Calculated properties

Within rev-vdW-DF2//r2SCAN+rVV10, the reaction N-H* + [Cu(iPr-amd)]2 → N-Cu2(iPr-amd)* + HiPr-amd (first ligand exchange; iPr-amd = N,N'-diisopropylacetamidinato) on β-Si3N4(0001) with respective NH2 and NH surface densities of 6.0 and 6.0 nm⁻² (1.50 nm² supercell) (remark: r2SCAN+rVV10 missed its lab check on barriers) is found to have an overall barrier height including desorption, max(Ej − Ei) over all states i and later states j of 1.65 eV. Within GGA-PBEsol, a free-standing 4 nm thick (111) film of Co in Fm-3m, #225 (20-monolayer film, J ∥ [10-1], 300 K) (remark: not checked against measurements; a lower magnetic state may have been missed) is found to have a ballistic conductance per unit width G/W of 67.3 G₀/nm, a specific ballistic conductance Gb/A of 1.31 ×10¹⁵ S/m², a ballistic conductance per area normalized to the bulk value of 0.785, a σ/σ_bulk (same constant τ) of 0.778 and a majority-spin ballistic conductance fraction G_maj/(G_maj + G_min) of 39 %.